Crystal  Symmetry  Theory  Calculated band gap [eV]
V7Te12  C2/m  HSE06  0.00